DFT results

r²SCAN run on Ti₂Sc₂O₇ (space group Cm) finished: magnetization M = 0.0 μB per atom
r²SCANh run on Ga₁₈CdP₁₈S (space group R3) finished: magnetization M = 0.0 μB per atom
r²SCAN+rVV10 run on Rb₂BrCl₅ (space group R3̄m) finished: magnetization M = 0.0 μB per atom
r²SCAN run on Ir₂NbB₂ (space group C2/m) finished: magnetization M = 0.0 μB per atom
PBEsol run on Pb5InTe4 (space group I4/mmm) finished: magnetization M = 0.0 μB per atom
r²SCAN run on Sn₂Nb₅Ta (space group P4̄m2) finished: magnetization M = 0.0 μB per atom
r²SCAN run on BiBO₃ (space group R3̄c) finished: magnetization M = 0.0 μB per atom
r²SCAN run on Al₂VScB₈ (space group P6mm) finished: magnetization M = 0.0 μB per atom
r²SCAN+U run on V₂LuLaO₆ (space group P2₁) finished: magnetization M = 0.0 μB per atom
LDA run on NiBaO₃ (space group P6₃cm) finished: magnetization M = 0.0 μB per atom
HSE06 run on SiS2 (space group I41/a) finished: magnetization M = 0.0 μB per atom
HSE06 run on WZnN₂ (space group P3m1) finished: magnetization M = 0.0 μB per atom
r²SCAN run on In₄Sc₄N (space group P4/mmm) finished: magnetization M = 0.0 μB per atom
r²SCAN run on IrCdSr₂O₆ (space group P2₁/c) finished: magnetization M = 0.0 μB per atom
r²SCAN+rVV10 run on HfSc₂S₅ (space group C2/m) finished: magnetization M = 0.0 μB per atom
r²SCAN run on Pa₂GeSi₅ (space group P4/mmm) finished: magnetization M = 0.0 μB per atom
r²SCAN run on Nb6AuIn (space group Pmna) finished: magnetization M = 0.0 μB per atom
r²SCAN run on Mo₂TiC₂ (space group P3̄m1) finished: magnetization M = 0.0 μB per atom
r²SCAN+rVV10 run on Cu₂SeS₃ (space group P2₁) finished: magnetization M = 0.0 μB per atom
r²SCAN run on FeZnCdPrO₆ (space group P2₁) (remark: 4f moments left out) finished: magnetization M = 0.0 μB per atom
HSE06+D3 run on SbOCl₂ (space group Cm) finished: magnetization M = 0.0 μB per atom
r²SCAN run on Ir₂Ba₂Ge (space group Immm) finished: magnetization M = 0.0 μB per atom
r²SCAN+rVV10 run on InAs2Se6 (space group C2/c) finished: magnetization M = 0.0 μB per atom
r²SCAN run on GaP₃N₆ (space group P1̄) finished: magnetization M = 0.0 μB per atom